DFT results

formula  space group  functional  result
RhNi2Hf3  Cmmm, orthorhombic  r2SCAN meta-GGA  Hf 5d electron count per atom (filled states) 3.0; DOS-weighted average of E − EF over occupied Hf 5d states -2.87 eV; Ni 3d electron count per atom (filled states) 8.8; DOS-weighted average of E − EF over occupied Ni 3d states -2.36 eV; Rh 4d electron count per atom (filled states) 8.2; DOS-weighted average of E − EF over occupied Rh 4d states -3.49 eV
MnNa2Ge2S6  Cc, monoclinic  r2SCAN shifted to the HSE06 gap  long-wavelength refractive index 2.13; high-frequency dielectric constant 4.52; refractive index at 589 nm 2.21; long-wavelength birefringence 0.046; birefringence at a wavelength of 589 nm 0.057; V-number 17
Zr5Ge2Sb  I4/mcm  r2SCAN meta-GGA  C11 244 GPa; C12 67.8 GPa; C13 85.3 GPa; C33 172 GPa; C44 75.5 GPa; C66 76.9 GPa
HfScCS  P-3m1, trigonal  r2SCAN meta-GGA  free-carrier plasma frequency 3.07 eV; square root of the mean-square Fermi velocity 5.00 ×10⁵ m/s; ρ0λ product 27.7 ×10⁻¹⁶ Ω m²; plasma frequency along the direction where it is lowest 0.74 eV; largest principal plasma frequency 3.73 eV; resistivity × MFP along the best axis 18.9 ×10⁻¹⁶ Ω m²
InAu4Sc3  P4/mmm, tetragonal  r2SCAN meta-GGA  K0 111 GPa
Al3Ni2Lu  P6/mmm, hexagonal  r2SCAN meta-GGA  σ_abs/V for a small spherical nanoparticle in water at λ = 400–700 nm 20 μm²/μm³; σ_abs/V for a small spherical nanoparticle in water at λ = 700–1350 nm 6.3 μm²/μm³
AuCoZr  Cmcm, orthorhombic  r2SCAN meta-GGA  rigidity modulus 57.8 GPa; Young modulus 154 GPa; transverse contraction ratio 0.33; mass per unit volume 11.4 g cm⁻³; bulk modulus B 150 GPa; AU 0.48
Pd12CuGa3  P4/mmm  r2SCAN meta-GGA  Ga 4p electron count per atom (filled states) 2.0; DOS-weighted average of E − EF over occupied Ga 4p states -3.89 eV